Calculations on a trigonal WTiP₂(10-10) slab [No. 164] (11.0 Å slab) with optB86b-vdW yield a DOS within ~0.2 eV of EF of 0.779 states/eV per atom. Calculations on Cd substituting for In in Pd9In2Sb [P4/mmm] (1 in 8) with r2SCAN meta-GGA yield an energy of substitution of 0.8 eV.